Crystal  Space group  Case  Functional  Result
Cu2Au3  P-3m1  -  EAM (force field)  volume per atom 15.9 Å³/atom
Ni6PdIr2Fe3  Pmm2  -  hybrid DFT (HSE06)  net magnetization 1.38 Bohr magnetons per atom
Bi3Mg4Cs  P4/mmm  -  hybrid DFT (HSE06)  theoretical minimum vertical band gap 1.284 eV
C40 TiSi2  P6222  +0.5% uniaxial strain along [1-100]  PBEsol+DMFT  maximum PM-phase persistent d-shell moment 0.072 μ_B; maximum equal-time d-shell moment 1.636 μ_B; mass enhancement m*/m 1.095
3R graphite (C)  -  +2.4% strain applied along the [1-100] axis  DFT-LDA  ΔE vs. the undeformed cell 15.70 meV per atom; uniaxial stress (+ tensile, − compressive) 24.12 GPa
Zn6FePtBa2  Fm-3m  4 GPa  PET-MAD-S 1.6 (machine-learned potential)  volume per atom 20.8 Å³/atom
MnBaSb2O8  C2/m  ferromagnetic alignment  DFT (PBEsol)  net magnetization 0.25 Bohr magnetons per atom
Nb3NiO8  Cm  -  hybrid DFT (HSE06)  electronic density of states near the Fermi level (within about 0.4 eV) 0.109 states/eV per atom; spin polarisation in the vicinity of the Fermi level -0.06 %; maximum local spin moment 1.734 μ_B